Q: What does r2SCAN give for Zr8SiC3 (space group R-3m) (using the Ti8SiC3 cell parameters)?
A: The average nearest-neighbor distance ⟨d_NN⟩ is 2.224 angstrom and the average Zr-site bond length (first coordination sphere) is 2.214 angstrom.

Q: What does r2SCAN give for FeTlO3 (space group R-3) (sheared by +0.75% between the [1-100] and [11-20] axes)?
A: The average nearest-neighbor distance ⟨d_NN⟩ is 1.955 angstrom, the shortest Fe–X distance (X in the first shell) is 1.842 angstrom and the longest Fe bond length in the first coordination shell is 1.849 angstrom.

Q: What does r2SCAN give for Ga6NAs5 (space group P3m1) (using the Ga6NP5 cell parameters)?
A: The average nearest-neighbor distance ⟨d_NN⟩ is 2.253 angstrom and the mean bond length between the As site and its 4 nearest neighbours is 2.338 angstrom.

Task: estimate the r2SCAN result for Y4Pd2ZnGa (space group R-3m) (using the Y4Cu2ZnGa cell parameters).
Answer: average nearest-neighbor distance ⟨d_NN⟩ 3.040 angstrom and mean bond length between the Pd site and its 14 nearest neighbours 3.255 angstrom